compound & case & method & remark & In 1s XPS binding energy shift (initial-state approximation) referenced to the mean of all In sites in the defect-free film [eV] & initial-state indium 1s core-electron binding energy minus that of the same atom without the defect [eV] \\
\hline
amorphous InGaO_x (In/Ga = 2/1) & In atom (neighbours O at 2.13, 2.16, 2.19 and 2.20 Å; H at 1.83 Å; nearest metal Ga at 3.04 Å; 1.82 Å from the defect) at an O vacancy holding one H (charge -1; as H on metal; the missing O was bonded to 4 In; nearest metals In at 2.0 Å, In at 2.2 Å, In at 2.4 Å, In at 2.6 Å and Ga at 3.4 Å) & DFT (r2SCAN) & not checked against measurements; a learned potential made the glass; it may ionize in a larger cell; metals trap two of the electrons, and in HSE06 such forms are almost never as stable as charge +1; includes a lasting rearrangement of the glass; without the cell's charged background, about 0.2 eV higher per unit of positive charge; with the core hole its sign may differ & 0.93 & 0.76 \\